{"compound": "β-N4Si3", "system": "Pd hopping between interstitial positions, path: the lowest for long-range travel along one line, charge 0", "method": "DFT (r2SCAN)", "remark": "not checked against measurements", "diffusion barrier at -1.5% volume change under isotropic (hydrostatic) strain [eV]": 0.276, "diffusion barrier at +1.5% volume change under isotropic (hydrostatic) strain [eV]": 0.269, "migration energy at -2% biaxial strain in the (001) plane [eV]": 0.322, "migration energy at +2% biaxial strain in the (001) plane [eV]": 0.227, "migration barrier Em, uniaxially stressed along [100] to -1% strain [eV]": 0.278, "migration barrier Em, uniaxially stressed along [100] to +1% strain [eV]": 0.265}
{"compound": "product complex of the gas-phase silylation Sc(MeCp)3 + SiH4 → Sc(MeCp)2(SiH3) + MeCpH", "system": "singlet; MeCpH: 1-methylcyclopentadiene", "method": "PBE0-D3(BJ)//ωB97X-D3(BJ)", "remark": "not checked against measurements", "H − H(separated reactants) at 298 K [kJ/mol]": 35.0}
{"compound": "gas-phase reaction WOF2 → WOF + F", "method": "CCSD(T)//PBE0-D3(BJ)", "ΔH_298K of reaction [kJ/mol]": 584.8}
{"compound": "Cu", "space_group": "Fm-3m, #225", "system": "hop of a single W impurity into an adjacent Cu vacancy, jump vector (0, 0.5, 0.5) in fractional coordinates, jump length 2.53 Å", "method": "RPBE", "remark": "not checked against measurements", "forward hop barrier [eV]": 0.85}
{"compound": "RP-structured Sr5Ti4O13", "system": "(001) film at -1% biaxial strain, space group Ccce, the ideal Ruddlesden-Popper cell's axes a ≤ b, single domain at 0 K and fixed strain", "method": "r2SCAN+rVV10 with PBEsol's Born charges and ε∞", "remark": "this method missed its lab check", "smallest principal component of the static permittivity tensor": 57.0, "principal static dielectric constant ε2 (ε1 ≤ ε2 ≤ ε3)": 144, "largest eigenvalue of the static dielectric tensor": 146}
{"compound": "AsH3 adsorbed on Ru(0001), with a quarter layer of O in hcp hollows (2×2)", "system": "coverage 0.99 per nm², intact", "method": "rev-vdW-DF2", "remark": "not checked against measurements; at best metastable, as a reacted form is lower in r2SCAN+rVV10", "binding energy to the surface (negative if bound) [eV]": -1.44}
{"compound": "4H-CSi", "system": "Fe(i), μ_tot(q = 0) = 2 μB, μ_tot(q = -1) = 1 μB", "method": "r2SCAN + one-dimensional multiphonon theory with HSE06 coupling", "remark": "from an extrapolated curve; such values missed their lab check badly, and real capture can be far faster", "direct MPE electron capture cross section at 300 K (initial charge 0) [cm²]": 3.7e-15}
{"compound": "AlN(10-10) fully covered with Al–NH2 and N–H groups (one adsorbate per top-layer Al or N)", "system": "band of the symmetric N-H stretch of weakly hydrogen-bonded NH2 bonded to Al (4 modes per cell) at the reacting site before the step N-H* + Hf(NMe2)4 → N-Hf(NMe2)3* + HNMe2, 0.9 nm² surface cell", "method": "r2SCAN+rVV10", "average length of the stretching bonds [Å]": 1.015, "longitudinal interatomic force constant (Cartesian IFC) of the bond [eV/Å²]": 40.4, "dHB(H···N) [Å]": 2.23}
{"compound": "the gas-phase dissociation InBr3 → InBr2 + Br", "method": "r2SCAN-D4//ωB97X-D3(BJ)", "remark": "not checked against measurements", "energy required to break the bond at T = 0 K [eV]": 3.12}
{"compound": "ionizing electron–molecule collision e + Co(NH2) → NH2 + Co⁺ + 2e in the gas phase", "method": "r2SCAN-D4//ωB97X-D3(BJ)", "remark": "not checked against measurements", "thermodynamic energy threshold E_thr at 0 K [eV]": 10.76}
{"compound": "SiCl3OCH(CH2N(CH3)2)(CH3)* → dmap* + SiCl3* on Ni-terminated δ-Ni2Si(100) (b < a < c)", "system": "dmap: 1-dimethylamino-2-propoxide", "method": "optB88-vdW//rev-vdW-DF2", "remark": "the same calculation in rev-vdW-DF2 missed its lab check; it probably has a faster way to split; DFT didn't follow the whole path", "reaction barrier measured from the adsorbed reactant [eV]": 0.93, "apparent activation barrier, referenced to the gas-phase reactant [eV]": -0.96}
{"compound": "H/Si(001)-(2×1) with ε∥ = −1.5%", "system": "reaction H* + H* → H2(g) (recombinative desorption) at the two atoms of one dimer (Si-H and Si-H), 2.29 nm² supercell", "method": "r2SCAN+rVV10", "ZPVE correction to the activation barrier [eV]": -0.10, "ΔZPE of reaction (to separated products) [eV]": -0.16}
{"compound": "O vacancy decorated with 2 H near the interface of amorphous SiO2 on amorphous InGaZnO4 (model no. 2)", "system": "1.8 Å deep in a-SiO2, measured from interface 2", "method": "HISS", "remark": "one site in one model; the passivant doesn't stay bonded at the defect; its depth differs with its charge; the same calculation in HSE06 missed its lab check", "trap energy ET − EV for the +4/+2 transition, with respect to the a-InGaZnO4 valence band [eV]": 2.83}
{"compound": "a-InGaZnO (In:Ga:Zn = 2:2:1)", "system": "O atom (bonded to 2 In and 1 Ga; 3.88 Å from the defect) at interstitial H (charge -1; as H on metal; nearest metals Zn at 1.8 Å, In at 1.8 Å, Ga at 2.5 Å, Ga at 3.1 Å and In at 3.2 Å)", "method": "DFT (r2SCAN)", "remark": "not checked against measurements; a learned potential made the glass; usually not the lowest form at this charge; without the cell's charged background, about 0.2 eV higher per unit of positive charge; with the core hole its sign may differ", "O 1s BE shift (initial state only) vs. mean O BE of the defect-free film [eV]": -0.18, "change in the atom's initial-state O 1s binding energy on introducing the defect [eV]": -0.04}
{"compound": "dissociation of C2H2* into CHC* and H* on the Al-terminated θ-CuAl2(001) surface precovered with 13.7 O atoms/nm²", "system": "supercell area of 1.46 nm²", "method": "harmonic transition-state theory on r2SCAN+rVV10//rev-vdW-DF2", "remark": "the same calculation in rev-vdW-DF2 missed its lab check on clean surfaces' barriers; the layer has a lower arrangement that the search missed; the surface itself rearranges; counts from the reactant's rearranged layer; may include a further rebuilding of the surface", "log10 of the reactive sticking probability at 300 °C, assuming no blocking by the layer": -5.5}
{"compound": "tBuNH2 adsorbed on bare Ge(100), with buckled dimers (p(2×2))", "system": "coverage 0.78 per nm², intact", "method": "r2SCAN+rVV10", "net Bader charge of the adsorbate [e]": 0.12, "change in vacuum level on adsorption [eV]": -1.00}
{"compound": "gas-phase bond fission of WClBr4 yielding WClBr3 + Br", "method": "ωB97M-V//ωB97X-D3(BJ)", "remark": "not checked against measurements", "energy required to break the bond at T = 0 K [eV]": 1.84}
{"compound": "a-SiO2 (4.1 OH/nm²)", "system": "I atom (in H2ISi; bonded to Si; accepting an H bond from O) of the adsorbed product of the step O-H* + SiH2I2 → O-SiH2I* + HI, adsorbed at an areal density of 0.69/nm²", "method": "r2SCAN+rVV10", "remark": "one small patch, and a learned potential made the glass; the surface is metastable, as it has a lower form; the product may have lower forms", "length of the I–Si bond [Å]": 2.46, "H-bond distance as acceptor, measured to the H on the donor O [Å]": 2.71, "height above the topmost non-hydrogen atom of the adsorbate-free surface [Å]": -0.3}
{"compound": "alpha-Al2O3", "system": "H(O), charge state -1, off-site H (interstitial–vacancy-like), free-carrier scattering neglected, defect concentration 1×10²⁰ cm⁻³, 300 K, RTA", "method": "PBEsol (partly with r2SCAN force constants) + T-matrix and Boltzmann transport", "remark": "the same calculation in r2SCAN missed its lab check on dopants that give free carriers; the defect's scattering is probably a little low", "frequency below which phonons carry 50% of the heat [THz]": 4.4, "Λph at 50% cumulative κph [nm]": 42}
{"compound": "isolated neutral Si–Ge atom pair", "system": "lowest-energy electronic solution found, vs. two non-interacting atoms", "method": "scalar-relativistic MP2", "remark": "not checked against measurements", "two-body interaction energy at 1.1 Å separation [eV]": 43.34, "two-body interaction energy at 1.2 Å separation [eV]": 28.17, "two-body interaction energy at 1.3 Å separation [eV]": 17.84, "two-body interaction energy at 1.4 Å separation [eV]": 10.69, "two-body interaction energy at 1.5 Å separation [eV]": 5.758, "two-body interaction energy at 1.6 Å separation [eV]": 2.425}
{"compound": "amorphous InGaZnO4", "system": "O atom (bonded to 1 Ga and 2 Zn; 3.12 Å from the defect) at an O vacancy (charge 0; the missing O was bonded to 1 Ga and 2 Zn; nearest metals Zn at 1.6 Å, Ga at 1.7 Å, Zn at 1.8 Å, Zn at 2.7 Å and Zn at 3.3 Å)", "method": "DFT (r2SCAN)", "remark": "not checked against measurements; a learned potential made the glass; with the core hole its sign may differ", "O 1s BE shift (initial state only) vs. mean O BE of the defect-free film [eV]": -0.28, "change in the atom's initial-state O 1s binding energy on introducing the defect [eV]": 0.14}
{"compound": "Ba2N", "space_group": "R-3m, #166", "system": "r2SCAN-relaxed structure", "method": "LAK", "remark": "without dispersion, so weakly bound layers or chains may lie too far apart", "G/A (ballistic) across (0001) [×10¹⁵ S/m²]": 0.0446, "G/A (ballistic) across (10-10) [×10¹⁵ S/m²]": 0.218, "G/A (ballistic) across (11-20) [×10¹⁵ S/m²]": 0.226, "G/A (ballistic) across (10-11) [×10¹⁵ S/m²]": 0.216}
{"compound": "the aqueous cleavage of the Si-N bond of Si(NH2)F2-NHSiH3 (a cluster model of silicon nitride) by water", "system": "3 further explicit waters, in pure water, associative path", "method": "B3LYP-D4/C-PCM", "remark": "this method missed its lab check; probably overstates the barrier, as another protonated group would leave first; another path, with a much lower barrier, may be taken instead; ωB97M-V's Si-N barriers are far below those from measured etch rates", "rise in G at 25 °C evaluated between the same two points as the ωB97M-V barrier [kJ/mol]": 62.4}
{"compound": "clean Mo(110)", "system": "reaction MoO2Cl2 → MoOCl2* + O* at a full inhibitor layer of 1-hexyne (bound by BuCCH → C6H9* + ½ H2; 5.9 per nm²), surface cell area 1.54 nm²", "method": "r2SCAN+rVV10", "remark": "not checked against measurements; the inhibitors move aside, over an unknown barrier", "energy change of reaction from isolated reactants to adsorbed products [eV]": -1.46}
{"compound": "BaTiO3 with the perovskite structure", "system": "(110) thin film at a biaxial misfit strain of +2%, Cm symmetry, a ≤ b in pseudocubic notation", "method": "PBEsol on r2SCAN+rVV10 geometries", "remark": "this method missed its lab check", "ion-clamped dielectric constant in the a direction": 5.70, "ε^∞_bb": 5.70, "electronic (ion-clamped) permittivity along c": 5.51}
{"compound": "SiCl2 on p(2×2)-O/Ir(111), 0.25 ML O in fcc hollows", "system": "adsorbed as the whole molecule, 0.98 per square nanometre", "method": "rev-vdW-DF2", "remark": "a bond of the surface opens", "length of the shortest adsorbate-to-surface Si-Ir bond [Å]": 2.34}
{"compound": "Ru substituting for Al at the Σ3 (112)[1-10] symmetric tilt grain boundary in NiAl with the CsCl structure", "system": "Γ = 1/0.80 atoms/nm²", "method": "DFT (r2SCAN)", "remark": "not checked against measurements; a lower, rearranged form isn't counted", "Rice-Wang change in cleavage work per impurity atom (negative when embrittling), impurity at its minimum-energy site on either cleaved surface [eV]": 0.08, "change in work of separation per unit area (solute at its most stable site on either fracture surface) [J/m²]": 0.02, "solute segregation energy to the free surface of NiAl, substitutional bulk reference, most favourable site on either fracture surface (negative favours segregation) [eV]": -0.47}
{"compound": "Y3PbC", "space_group": "Pm-3m", "system": "r2SCAN structure", "method": "r2SCAN with spin–orbit coupling + Boltzmann transport with a constant mean free path", "remark": "not checked against measurements", "transverse orbital magnetoresistance Δρ/ρ at Bλ = 100 T nm (averaged over three axes) [%]": 0.44, "transverse orbital magnetoresistance Δρ/ρ at Bλ = 1000 T nm (averaged over three axes) [%]": 16, "three-axis-averaged longitudinal orbital magnetoresistance at Bλ = 100 T·nm [%]": 0.062, "three-axis-averaged longitudinal orbital magnetoresistance at Bλ = 1000 T·nm [%]": 1.5}
{"compound": "gas-phase dissociative electron attachment e⁻ + GeCpCl3 → GeCl3⁻ + Cp", "method": "PBE0-D3(BJ)//ωB97X-D3(BJ)", "remark": "not checked against measurements", "thermodynamic energy threshold E_thr at 0 K [eV]": -1.27}
{"compound": "the gas-phase dissociation NbOBr⁻ → NbBr⁻ + O", "method": "ωB97M-V//ωB97X-D3(BJ)", "remark": "not checked against measurements; a ground state's spin is unsure", "0 K dissociation energy [eV]": 7.99}
{"compound": "electron-impact ion-pair formation from gas-phase Pt(CO)2 producing Pt(CO)⁻ and CO⁺", "method": "r2SCAN-D4//ωB97X-D3(BJ)", "remark": "not checked against measurements", "thermodynamic energy threshold E_thr at 0 K [eV]": 14.85}
{"compound": "amorphous In-Ga oxide (In:Ga = 1:1)", "system": "O atom (bonded to 2 In and 1 Ga; 2.60 Å from the defect) at interstitial H (charge -1; as H on metal; nearest metals Ga at 1.7 Å, In at 2.0 Å, Ga at 2.7 Å, In at 3.3 Å and In at 3.3 Å)", "method": "HSE06 on r2SCAN geometries", "remark": "such values missed their lab check; a learned potential made the glass; usually not the lowest form at this charge", "¹⁷O C_Q [MHz]": 5.00}